Simulation summary

Task: estimate the RPBE//rev-vdW-DF2 result for the dissociation of adsorbed CH₃CH to adsorbed CH₃ and CH on N-terminated ε-TaN(101̄1).
Answer: activation energy from the adsorbed reactant 0.59 eV

Q: What does RPBE//rev-vdW-DF2 give for the reaction Ni(iPr-amd)* → Ni* + iPr-amd* on Ni/Si-terminated NiSi(111) (iPr-amd: N,N'-diisopropylacetamidinate) (remark: DFT didn't follow the whole path)?
A: The activation energy from the adsorbed reactant is 1.37 eV.

Task: estimate the r²SCAN+rVV10//rev-vdW-DF2 result for CH₃N(CH₃)CH₂C(CH₃)O(ads) → CH₃N(CH₃)CHC(CH₃)O(ads) + H(ads) on Ni-terminated δ-Ni₂Si(100) (axes b < a < c) (remark: the same calculation in rev-vdW-DF2 missed its lab check).
Answer: activation energy from the adsorbed reactant 0.91 eV and transition-state energy relative to the gas-phase reactant -1.44 eV

Task: estimate the r²SCAN+rVV10//rev-vdW-DF2 result for the reaction cyclo[CH2CH2CHCHCH]* → CpH* + H* on Si-terminated HfSi(210) (axes b < c < a) (remark: the same calculation in rev-vdW-DF2 missed its lab check).
Answer: activation energy from the adsorbed reactant 0.69 eV

Q: What does RPBE//rev-vdW-DF2 give for the reaction Ti(NH)F4* → Ti(HF)NF3* on N/Ti-terminated TiN(100)?
A: The activation energy from the adsorbed reactant is 1.81 eV.

Q: What does optB88-vdW//rev-vdW-DF2 give for C–H bond cleavage in adsorbed cyclopentadienyl to give cyclo[CCHCHCHCH]* + H* on Al/Co-terminated CoAl(110) (remark: the same calculation in rev-vdW-DF2 missed its lab check)?
A: The activation energy from the adsorbed reactant is 0.74 eV.

Q: What does rev-vdW-DF2 give for the reaction CH3CH2CHCH2* → CH3CH2CHCH* + H* on Si-terminated PtSi(011) (axes b < a < c) (remark: this method missed its lab check)?
A: The activation energy from the adsorbed reactant is 1.59 eV and the transition-state energy relative to the gas-phase reactant is -0.24 eV.

Task: estimate the rev-vdW-DF2 result for the surface reaction BHF_ads → BH_ads + F_ads on single-crystal Mo(111) (remark: this method missed its lab check).
Answer: activation energy from the adsorbed reactant 0.36 eV

Q: What does optB88-vdW//rev-vdW-DF2 give for the surface reaction RuOF₃_ads → RuOF₂_ads + F_ads on single-crystal Ru(0001) (remark: the same calculation in rev-vdW-DF2 missed its lab check)?
A: The activation energy from the adsorbed reactant is 0.37 eV.

Q: What does r²SCAN+rVV10//rev-vdW-DF2 give for SiHF(a) → SiF(a) + H(a) on the Si-terminated (110) face of Mo₃Si (remark: the same calculation in rev-vdW-DF2 missed its lab check; the top lies below the separated reactants or products)?
A: The activation energy from the adsorbed reactant is 0.19 eV.

Task: estimate the optB88-vdW//rev-vdW-DF2 result for dissociation of adsorbed CH₃CH₂CH₃ into CH₃CH₂CH₂* and H* on Si-terminated t-MoSi₂(112) (tetragonal) (remark: the same calculation in rev-vdW-DF2 missed its lab check).
Answer: activation energy from the adsorbed reactant 1.51 eV and transition-state energy relative to the gas-phase reactant 1.12 eV

Q: What does rev-vdW-DF2 give for Co(CH₃)Cl* → CoCl* + CH₃* on Co(0001) (remark: this method missed its lab check)?
A: The activation energy from the adsorbed reactant is 0.46 eV.

Task: estimate the RPBE//rev-vdW-DF2 result for the reaction chd* → cyclo[CH2CHCHCHCHCH]* + H* on Al-terminated RuAl(100) (chd: 1,3-cyclohexadiene) (remark: the program warned about an electronic state).
Answer: activation energy from the adsorbed reactant 1.10 eV and transition-state energy relative to the gas-phase reactant 0.38 eV

Task: estimate the rev-vdW-DF2 result for the reaction RhCl(CO)* → RhCl* + CO* on Rh(111) precovered with 3.0 Cl per nm² (1.01 nm² cell) (remark: this method missed its lab check on clean surfaces' barriers; the saddle has no imaginary mode on a rigid slab).
Answer: activation energy from the adsorbed reactant 0.72 eV, activation barrier for the back reaction starting from separately adsorbed products 0.19 eV and change in transition-state energy from the clean surface, with both energies relative to the gas 0.24 eV

Task: estimate the rev-vdW-DF2 result for dissociation of adsorbed CH₄ into CH₃* and H* on Si-terminated t-WSi₂(112) (tetragonal) (remark: this method missed its lab check).
Answer: activation energy from the adsorbed reactant 1.42 eV and transition-state energy relative to the gas-phase reactant 1.28 eV

Task: estimate the RPBE//rev-vdW-DF2 result for the decomposition of chemisorbed or physisorbed CH₂CH to surface-bound C₂H₂ and H on Al/Ni-terminated NiAl(110).
Answer: activation energy from the adsorbed reactant 0.65 eV